Computed values

Sr, slab model of the (10-10) surface, thickness ≈ 11 Å, Pb substituted for the outermost Sr | WC (remark: doubtful: the average over energy may be far from the value at the Fermi level itself, and can even change the other way) | density of states within about 0.2 eV of the Fermi energy 1.105 states/eV per atom
GeSc2SeTe3(100) in #44, 8.7-Å-thick slab | GGA-PBE | electron affinity (EA) 4.17 eV
diamond cubic Si in Fd-3m, (111) surface, 12.6 Å film, hydrogen-capped | GGA-PBEsol | slab thickness between the outermost non-H nuclei 10.13 angstrom | minimum interatomic distance excluding H atoms 2.344 angstrom
Cd2SSe in P3m1, neutral Cd vacancy (next to 1 S and 3 Se), 32-atom cell, from the pure elements | GGA-PBEsol | energy of formation 3.29 eV
In2AlAs3 in #119, P_{As} (next to 2 Al and 2 In), 1 of 15 replaced | HSE06@PBE | computed widest band gap in the vicinity of the Fermi level 0.972 eV | computed HOMO-LUMO gap 0.972 eV
ferroelectric LiTaO3(11-20), 10.4-Å-thick slab | HSE06@PBE | computed E_g^dir 5.277 eV [experimental value: bulk LiTaO3 (R3c): smallest direct gap = 4.9 eV (298 K)]
Nb in Im-3m, (110) surface, 18.7 Å film | GGA-PBEsol (remark: doubtful: it includes the strain energy of another functional's geometry) | surface energy γ 2.27 J/m^2 [experimental value: Nb (Im-3m): mean surface energy = 2.21 J/m² (at melting point, in vacuum, zero creep)]
Ge5Si9 in #160, Sb_{Ge} (site 4 of 5), 1 of 15 replaced | GGA-PBEsol | unit cell dimension a 3.909 angstrom | c-axis lattice parameter 66.96 angstrom | ⟨d⟩ from the doped site to its 4 NNs 2.592 angstrom | ΔV_atom/V_atom 0.926 %